First-principles data

Cs3O6RbRh2 (space group C2/m); r2SCAN+rVV10 shifted to the HSE06 gap; refractive index at 51° from [001] at a wavelength of 589 nm: 1.51; principal refractive index at 589 nm (38° from a): 1.99; b-axis refractive index at 589 nm: 2.71
Cd3KO4Rb (space group Cm); r2SCAN meta-GGA; formation energy from the elements: -1.24 eV/atom
AlSb5Ti10 (space group I422), 121Sb Mössbauer parameters; r2SCAN meta-GGA; ⟨δ⟩ relative to InSb: 2.33 mm/s
MgPu2Rb2S6 (space group C2/m); HSE06 hybrid DFT; calculated bandgap: 1.80 eV
Al4AuBa2Si3 (space group P-4m2); r2SCAN meta-GGA; average Bader volume per Ba atom: 25.3 Å3; average Bader volume per Au atom: 30.9 Å3; average Bader volume per Al atom: 11.1 Å3; average Bader volume per Si atom: 31.3 Å3
Ba8Bi4H2O (space group I4/mmm); r2SCAN+rVV10; electron occupation of the 5p subshell per barium atom: 6.0; occupied Ba 5p band center relative to the valence band maximum: -13.66 eV; electron occupation of the 6s subshell per bismuth atom: 1.8; occupied Bi 6s band center relative to the valence band maximum: -9.54 eV; electron occupation of the 6p subshell per bismuth atom: 4.8; occupied Bi 6p band center relative to the valence band maximum: -1.03 eV
Ca2CoO6Ta (space group P2_1/m); HSE06 hybrid DFT; maximum absolute local magnetic moment on Co (atomic-sphere integration): 3.08 Bohr magnetons
Hf2GeAs (space group R-3m); r2SCAN meta-GGA; reflectivity for light of wavelength 450 nm: 47 %; reflectivity for light of wavelength 550 nm: 45 %; reflectivity for light of wavelength 633 nm: 39 %; reflectivity for light of wavelength 650 nm: 38 %
TmPaN2Se (space group I4mm); r2SCAN meta-GGA; effective hole mass parallel to the ab plane: 0.57 mₑ; mh* along c: 1.1 mₑ
Fe4Ga3GeRu8 (space group R-3m); r2SCAN meta-GGA (remark: metallic, and in good metals electrons carry most of the heat); B/G: 1.98; vl: 6.22 km/s; transverse sound velocity: 3.42 km/s; average sound speed v_avg: 3.81 km/s; characteristic Debye temperature Θ: 480 K; amorphous limit of the lattice thermal conductivity: 1.3 W/m-K
CoCuKSe3 (space group P2_1/m); r2SCAN meta-GGA; unscreened free-carrier plasma energy ħω_p: 1.85 eV; smallest principal value of unscreened ħω_p: 0.42 eV; lowest plasmon frequency: 16.36 eV; solar absorptance of an opaque sample: 65 %; visible transmittance T_vis at a film thickness of 10 nm: 39 %; hyperbolic bandwidth: 0.05 eV
Mn7O12Y (space group Im-3); r2SCAN+U; reflectivity for light of wavelength 450 nm: 13 %; reflectivity for light of wavelength 550 nm: 10 %; reflectivity for light of wavelength 633 nm: 6 %; reflectivity for light of wavelength 650 nm: 10 %